Calculations on CoRu2Al3 (P4/mmm) with r2SCAN yield a C11 of 311 GPa, a C12 of 135 GPa, a C13 of 138 GPa, a C33 of 342 GPa, a C44 of 133 GPa and a C66 of 145 GPa.
With r2SCAN+rVV10 shifted to the HSE06 gap, we obtain for TbErCl6 (C2) an index of refraction at 589 nm for light polarized perpendicular to the ab-plane of 1.74, a n (E ∥ a, λ = 589 nm) of 1.77 and a refractive index along the b axis at 589 nm of 1.77.